First-principles data

When LiVO(PO4)·2H2O [Cmce] is calculated with r²SCAN+U shifted to the HSE06 gap, the refractive index extrapolated to infinite wavelength is 1.67, the optical dielectric constant is 2.79, the index of refraction n for 589 nm light is 1.69, the zero-frequency electronic birefringence Δn(0) is 0.142, the Δn at 589 nm is 0.148 and the Abbe coefficient is 51.